Computed values

r²SCAN run on CsSc3Ta2W2O16 (P2/c) finished: formation energy from the elements = -3.08 eV atom⁻¹
r²SCAN run on PdNb9S16 (P-3m1) finished: formation energy from the elements = -1.25 eV atom⁻¹
r²SCAN run on MgTiTeO6 (P4_2nm) finished: formation energy from the elements = -2.34 eV atom⁻¹
r²SCAN run on PbO2 (Pm) finished: formation energy from the elements = -0.89 eV atom⁻¹; vs lab value: PbO2 (tetragonal, P42/mnm): formation enthalpy = -277 kJ/mol
r²SCAN run on Ni5Ge4Si (P2_1/c) finished: formation energy from the elements = -0.30 eV atom⁻¹
r2SCAN+rVV10 run on MgGeTe2 (R-3m) finished: formation energy from the elements = -0.47 eV atom⁻¹
r²SCAN run on bismuth orthoborate (P2_1/c) finished: formation energy from the elements = -1.98 eV atom⁻¹
r2SCAN+rVV10 run on RbCu(OH)4 (C2/m) finished: formation energy from the elements = -1.12 eV atom⁻¹
r²SCAN run on titanium diphosphide (Pnma) finished: formation energy from the elements = -0.88 eV atom⁻¹
r2SCAN+rVV10 run on CdSb2O6 (P-31m) finished: formation energy from the elements = -1.60 eV atom⁻¹
r²SCAN run on Bi2GeO5 (Cmc2_1) finished: formation energy from the elements = -1.53 eV atom⁻¹
optB86b-vdW run on K2Li4O3 (I4/mmm) finished: formation energy from the elements = -1.68 eV atom⁻¹
optB86b-vdW run on GeTe (P63mc) finished: formation energy from the elements = -0.09 eV atom⁻¹; vs lab value: GeTe (R3m): formation enthalpy = -7.8 kcal/mol, or -0.169 eV/atom (298 K)
r²SCAN run on B7AsO12 (P2_1/c) finished: formation energy from the elements = -2.35 eV atom⁻¹
r²SCAN run on silicon carbide (Aem2) finished: formation energy from the elements = -0.12 eV atom⁻¹; vs lab value: SiC (β, F-43m): formation enthalpy = -65.27 kJ/mol (298.15 K)
r²SCAN run on ThGeO (I4_1/amd) finished: formation energy from the elements = -2.43 eV atom⁻¹
HSE run on CaLaGaSiN4 (I-4) finished: formation energy from the elements = -1.05 eV atom⁻¹
r²SCAN run on sodium antimonite (C2/c) finished: formation energy from the elements = -1.61 eV atom⁻¹
r2SCAN+rVV10 run on Ge3I4Br2 (C2/m) finished: formation energy from the elements = -0.38 eV atom⁻¹
r2SCAN+rVV10 run on GaAlN2 (Pna2_1) finished: formation energy from the elements = -1.19 eV atom⁻¹
r²SCAN run on Rh4Pd2Pt (R3m) finished: formation energy from the elements = 0.01 eV atom⁻¹
r2SCANh run on In15RhMo8O48 (Cmm2) finished: formation energy from the elements = -1.84 eV atom⁻¹
r²SCAN run on Pb2InTe2I (Cmcm) finished: formation energy from the elements = -0.47 eV atom⁻¹
r2SCAN+U run on CuMg4O5 (Pnnm) finished: formation energy from the elements = -2.57 eV atom⁻¹
r2SCAN+U run on PbCu6MnW8O32 (P1) finished: formation energy from the elements = -1.81 eV atom⁻¹
r2SCAN+rVV10 run on W9S17 (C2/m) finished: formation energy from the elements = -0.83 eV atom⁻¹
HSE run on InGaN2 (R3m) finished: formation energy from the elements = -0.15 eV atom⁻¹
r²SCAN run on strontium oxide (P6_3/mmc) finished: formation energy from the elements = -2.95 eV atom⁻¹; vs lab value: SrO (NaCl type, Fm-3m): formation enthalpy = -592 kJ/mol (298 K)
r²SCAN run on Ra2GeO4 (Pnma) finished: formation energy from the elements = -2.62 eV atom⁻¹
r²SCAN run on MnGa3Nb11WO36 (P1) finished: formation energy from the elements = -2.63 eV atom⁻¹
r²SCAN run on LiBa2AlO4 (Cmc2_1) finished: formation energy from the elements = -2.91 eV atom⁻¹
r2SCAN+rVV10 run on In2SbSe2 (R-3m) finished: formation energy from the elements = -0.51 eV atom⁻¹